NiPtFe [P3m1], biaxially strained by -0.8% in the (11-20) plane; GGA-PBEsol; lattice constant a 2.628 Å; lattice constant c 6.204 Å; density 13.76 g/cm³; mean distance to the nearest neighbour 2.493 Å; shortest distance from Ni to its first shell of neighbours 2.429 Å; longest distance from Ni to its first shell of neighbours 2.657 Å
ScYSb<sub>4</sub> [Amm2], biaxially strained by -3.6% in the (100) plane; PET-OMat-S (machine-learned potential); volume 25.5 Å³/atom
Ni3Fe [R-3m], +2% uniaxial strain along [11-20]; LAK; net moment 1.26 μB/atom; vs experiment: unstrained Ni3Fe (Cu3Au type, Pm-3m): saturation moment per atom = 1.2 μB (0 K, ordered state)
AlKNCl [R3m]; PBE+D3(BJ); volume 25.6 Å³/atom